First-principles data

Task: estimate the DD-PBE0 on HSE06 geometries result for Zr replacing La in hexagonal lanthanum oxide (charge 0, spin 1/2, about Cs symmetry, nucleus: La with 7 O at 2.36 to 2.69 Å, 4.02 Å from the atom with the most spin, mean of 2 alike) (remark: hardly checked against measurements for such a metal; this charge is never the stable one; the isotropic part lacks core polarization).
Answer: ¹³⁹La Fermi contact hyperfine coupling 13.0 MHz and ¹³⁹La dipolar hyperfine term A_dip (A∥ = A_iso + 2A_dip) 0.63 MHz